Q: What does DFT (PBEsol) give for sodium hexafluorovanadate(III) (P2₁/c, #14)?
A: The calculated width of the largest electronic gap close to E_F is 4.531 eV and the calculated ε(lowest unoccupied) − ε(highest occupied) is 0.150 eV.

Q: What does r²SCAN+rVV10 give for BiIn₂Sb₃ (P6̄m2, #187)?
A: The average volume per atom is 28.3 Å3/atom.

Q: What does DFT (PBEsol) give for CoAl₁₅Ir₁₆ (Fm3̄m, #225)?
A: The density of states within about 0.4 eV of the Fermi energy is 0.330 states/eV per atom, the spin polarisation in the vicinity of the Fermi level is -28.74 % and the maximum atom-resolved spin moment is 1.669 μB.

Task: estimate the DFT (r2SCAN) result for a neutral Pd vacancy (site 2 of 4) in Sr2Pd3AsP2 (Immm) (32-atom cell, from the pure elements).
Answer: defect formation enthalpy ΔH_f 1.17 eV